Ta at the Σ7 symmetric tilt GB with (321) boundary plane and [-111] rotation axis in fcc Ir (solute on the roomiest Ir site, 0.83 nm² of boundary per solute atom) was studied in r2SCAN (remark: this method missed its lab check), where its E_seg relative to a substitutional site in bulk Ir (negative if bound) equals -0.09 eV.